Computed values

Compound	Symmetry	Theory	Result
BiCu2Se3	C2/m, #12	r2SCAN+rVV10	ρλ along the worst axis 52.2 ×10⁻¹⁶ Ω m²
EuNi2V2O8	R-3	r2SCAN+U	total magnetic moment per atom 0.54 μB per atom